When an Al dopant on a Si site in Ti10Ge3Si3 (space group P-62m) (1 in every 6 substituted) is calculated with LDA, the DOS within ~0.4 eV of EF is 0.745 states/eV per atom.
We ran PBEsol on Sc2TiNi3 (space group P6_3/mmc) and found that its DOS within ~0.4 eV of EF is 0.969 states/eV per atom.
When neutral antisite Co on the Ni sublattice (next to 8 Al, 2 Co and 4 Rh) in Rh3CoNi3Al7 (space group P1) (28-atom host supercell) is calculated with HSE06, the DOS within ~0.4 eV of EF is 0.277 states/eV per atom.
When In substituting for Mg (next to 2 Ga, 8 Mg and 2 Zn) in Mg6ZnGa (space group Fmmm) (1 in 24) is calculated with r²SCAN, the DOS within ~0.4 eV of EF is 0.361 states/eV per atom.
When Hf4CuAg3Ge8 (space group I-42m) is calculated with PBEsol, the DOS within ~0.4 eV of EF is 0.366 states/eV per atom and the mixing energy relative to HfCuGe2 and HfAgGe2 in the P4/nmm structure is 11.89 meV per atom.
We ran optB88-vdW on an As dopant on an Au site in Nb3Au2 (space group I4/mmm) (1 in every 10 substituted) and found that its DOS within ~0.4 eV of EF is 0.625 states/eV per atom.
We ran r²SCAN on Ba4Ni (space group Fdd2) and found that its DOS within ~0.4 eV of EF is 0.940 states/eV per atom.
We ran GAM on Ba2GeBi5 (space group I4mm) and found that its DOS within ~0.4 eV of EF is 0.517 states/eV per atom.